Simulation summary

N on O's site in InGaZnO4 in P2/m (Ga and Zn ordered in rows, charge 0, spin 1/2, on the O site with 2 Ga and 2 Zn at a mean 2.03 Å, about Cs symmetry, nucleus: Zn with 4 O at 1.95 to 1.99 Å, 2.5 Å from the atom with the most spin) was studied in DD-PBE0 on HSE06 geometries (remark: the isotropic part lacks core polarization), where its isotropic hyperfine coupling constant of ⁶⁷Zn equals -16.5 MHz and its ⁶⁷Zn anisotropic hyperfine constant b (A∥ = a + 2b) equals 2.49 MHz.

Within r²SCAN on HSE06 geometries, a defect pair of a missing oxygen atom and a missing oxygen atom in ZnO (charge +1, spin 1/2, about C1 symmetry, nucleus: Zn with 3 O at 1.94 to 1.95 Å, with the most spin) (remark: this charge is never the stable one; the isotropic part lacks core polarization) is found to have an isotropic hyperfine coupling constant of ⁶⁷Zn of 99.6 MHz and a ⁶⁷Zn anisotropic hyperfine constant b (A∥ = a + 2b) of 6.42 MHz.

A defect pair of substitutional zinc and interstitial iron in Si (charge -1, spin 3/2, about C3v symmetry, nucleus: Zn with 4 Si at 2.29 to 2.42 Å and 1 Fe at 2.46 Å, part of the defect, 2.46 Å from the atom with the most spin) was studied in hybrid DFT (HSE06) (remark: the isotropic part lacks core polarization), where its isotropic hyperfine coupling constant of ⁶⁷Zn equals -3.44 MHz and its ⁶⁷Zn anisotropic hyperfine constant b (A∥ = a + 2b) equals -0.43 MHz.